First-principles data

lithium silver nickel fluoride LiAgNiF4 [No. 74] by r2SCAN+U → electron occupation of the 4d subshell per silver atom 9.9, Ag 4d-band center vs. VBM (occupied states) -0.80 eV, electron occupation of the 3d subshell per nickel atom 8.1, Ni 3d-band center vs. VBM (occupied states) -2.74 eV, electron occupation of the 2p subshell per fluorine atom 5.7, F 2p-band center vs. VBM (occupied states) -3.98 eV
hafnium zirconium nitride Hf4ZrN6 [No. 63] by DFT-r2SCAN → electron occupation of the 5d subshell per hafnium atom 2.2, occupied Hf 5d band centre relative to EF -5.08 eV, electron occupation of the 4d subshell per zirconium atom 2.1, occupied Zr 4d band centre relative to EF -4.84 eV, electron occupation of the 2p subshell per nitrogen atom 4.2, occupied N 2p band centre relative to EF -4.99 eV